Simulation summary

the reactant-side complex (gas-phase ligand exchange, ReF₆ + Al(CH₃)₂Cl → ReClF₅ + Al(CH₃)₂F) (in the doublet electronic state) was studied in ωB97X-D3(BJ), where its Al-F bond distance (bond that forms during the reaction) equals 2.11 angstrom and its Mayer bond index of the Al-F bond that the reaction creates equals 0.21. the vapor-phase ligand metathesis of Pt(CH₃)₂F₄ with Al(CH₃)₃ giving Pt(CH₃)₃F₃ and Al(CH₃)₂F was studied in ωB97X-D3(BJ), where its length of the new aluminum–fluorine bond in the second reaction product equals 1.67 angstrom, its Mayer bond order (MBO) of the newly formed Al–F bond in the second product equals 1.06 and its Hirshfeld charge of the aluminum atom in the second product equals 0.65 e. the W(CH₃)₃F₃ + Al(CH₃)₃ → W(CH₃)₄F₂ + Al(CH₃)₂F TS (ligand exchange, gas phase) (step 2 of 2 on the singlet surface) was studied in ωB97X-D3(BJ), where its Al-F bond distance (bond that forms during the reaction) equals 1.72 angstrom and its Mayer bond index of the Al-F bond that the reaction creates equals 0.82.